Calculated properties

When the reaction Rh(acac)(cod)* → Rh(acac)* + cod* on Rh(211) precovered with 5.6 Al per nm² (1.78 nm² cell, acac: acetylacetonate, cod: 1,5-cyclooctadiene) is calculated with rev-vdW-DF2 (remark: this method missed its lab check on clean surfaces' barriers; it may split as it lands), the Ea from the adsorbed reactant is 0.90 eV.